DFT results

## LiCl(100)/In2Ge2O7(111) stack, lattice match 2
r2SCAN+rVV10 results
work of separation: 0.752 J/m^2
minimum atom–atom distance between film and substrate: 1.86 Å
interfacial dipole shift: 0.206 eV

## Fd-3m C(110) on F-43m BN(110)
r2SCAN+rVV10 results
work of separation: 7.44 J/m^2
minimum atom–atom distance between film and substrate: 1.53 Å

## HfSe2(0001)/GaSe(0001) [P6_3/mmc] stack
r2SCAN+rVV10 results
work of separation: 0.287 J/m^2
minimum atom–atom distance between film and substrate: 3.86 Å
interfacial dipole shift: 0.0521 eV

## FeCo(110)/orthorhombic perovskite BaTiO3(010) stack
r2SCAN+rVV10 results
remark: this method failed a lab check: work of separation
work of separation: 1.56 J/m^2

## SnS2(0001)/cubic ZrO2(111) stack, lattice match 2
r2SCAN+rVV10 results
work of separation: 0.290 J/m^2
minimum atom–atom distance between film and substrate: 3.00 Å
interfacial dipole shift: -0.00832 eV

## PdCoO2(01-12)/V(110) stack
r2SCAN+rVV10 results
work of separation: 4.31 J/m^2
minimum atom–atom distance between film and substrate: 1.83 Å
contact potential across the interface: 0.194 eV

## Fm-3m Ag(111) on F-43m AlSb(111)B, fit 2
r2SCAN+rVV10 results
remark: this method failed a lab check: work of separation
work of separation: 1.23 J/m^2

## W(110) on Ti-ended CaTiO3(010) (orthorhombic perovskite structure)
r2SCAN+rVV10 results
remark: this method failed a lab check: a work of adhesion's change between two substrates
work of separation: 2.85 J/m^2
effective work of adhesion min(W_sep, 2γ_metal): 2.85 J/m^2
angle of contact: 106 deg

## NdS(100)/HgIn(11-20) stack
r2SCAN+rVV10 results
work of separation: 1.06 J/m^2
minimum atom–atom distance between film and substrate: 3.23 Å
contact potential across the interface: -1.62 eV

## W2C(101)/Li3P(0001) stack
r2SCAN+rVV10 results
remark: this method failed a lab check: work of separation
work of separation: 2.16 J/m^2

## Os(0001) on ZrN(110) (rock salt structure)
r2SCAN+rVV10 results
work of separation: 3.77 J/m^2
effective work of adhesion min(W_sep, 2γ_metal): 3.77 J/m^2
angle of contact: 88.0 deg
separation between the metal and substrate slabs: 2.32 Å

## Nb(110)/Cu2ZnSiTe4(001) stack
r2SCAN+rVV10 results
remark: this method failed a lab check: work of separation
work of separation: 2.21 J/m^2

## Fm-3m MgO(100) on Fm-3m BaF2(110)
r2SCAN+rVV10 results
work of separation: 0.619 J/m^2
minimum atom–atom distance between film and substrate: 2.25 Å
interfacial dipole shift: 1.70 eV

## ErNiSb(110)/ZnSiAs2(110) stack
r2SCAN+rVV10 results
work of separation: 1.49 J/m^2
minimum atom–atom distance between film and substrate: 2.20 Å
interfacial dipole shift: -1.09 eV

## Pd4Se(100)/GaF3(10-11) stack
r2SCAN+rVV10 results
remark: this method failed a lab check: work of separation
work of separation: 1.01 J/m^2

## SnO2(101)/ScAlN2(100) [wurtzite (11-20)] stack, lattice match 3
r2SCAN+rVV10 results
work of separation: 3.22 J/m^2
minimum atom–atom distance between film and substrate: 1.78 Å
interfacial dipole shift: 0.922 eV

## R-3c Al2O3(01-12) on R-3c InBO3(10-11)
r2SCAN+rVV10 results
work of separation: 1.48 J/m^2
minimum atom–atom distance between film and substrate: 1.88 Å
interfacial dipole shift: 0.0587 eV

## Au2O3(010)/TcP3(100) stack
r2SCAN+rVV10 results
work of separation: 3.26 J/m^2
minimum atom–atom distance between film and substrate: 1.51 Å
interfacial dipole shift: 1.15 eV

## NaBr(100)/SrS(100) stack
r2SCAN+rVV10 results
work of separation: 0.718 J/m^2
minimum atom–atom distance between film and substrate: 2.87 Å
interfacial dipole shift: 0.174 eV

## MgF2(100)/Gd2O3(110) stack
r2SCAN+rVV10 results
work of separation: 1.12 J/m^2
minimum atom–atom distance between film and substrate: 1.91 Å
interfacial dipole shift: 1.98 eV

## Pca21 Bi2MoO6(120) on Pnma Ca2GeO4(100)
r2SCAN+rVV10 results
work of separation: 0.918 J/m^2
minimum atom–atom distance between film and substrate: 2.13 Å
interfacial dipole shift: 2.22 eV

## Nb2O5(100)/SnNb2O6(100) stack
r2SCAN+rVV10 results
work of separation: 0.495 J/m^2
minimum atom–atom distance between film and substrate: 2.55 Å
interfacial dipole shift: 0.481 eV

## Cr(110)/GaSb(110) stack
r2SCAN+rVV10 results
remark: this method failed a lab check: work of separation
work of separation: 2.37 J/m^2

## Au(111)/ScB12(111) stack
r2SCAN+rVV10 results
work of separation: 2.82 J/m^2
minimum atom–atom distance between film and substrate: 2.17 Å
contact potential across the interface: 0.0450 eV